Computed values

TaN [P-6m2, hexagonal], Co solute, chemical-potential range limited by precipitation of the pure elements or by vacancies forming spontaneously, without other compounds as competing phases by PBEsol on r²SCAN geometries (remark: the same calculation in r2SCAN missed its lab check) => equilibrium activation energy for diffusion by the Ta vacancy mechanism, relative to its most stable site (Ta-rich limit) 6.28 eV, activation energy for Ta-vacancy-mediated diffusion at equilibrium under N-rich conditions, referenced to the most stable site 3.61 eV
Ta2N [P-31m, trigonal], Li solute, chemical-potential range limited by precipitation of the pure elements or by vacancies forming spontaneously, without other compounds as competing phases by optB86b-vdW on r²SCAN geometries (remark: the same calculation in r2SCAN missed its lab check) => equilibrium activation energy for diffusion by the Ta vacancy mechanism, relative to its most stable site (Ta-rich limit) 5.87 eV, activation energy for Ta-vacancy-mediated diffusion at equilibrium under N-rich conditions, referenced to the most stable site 4.32 eV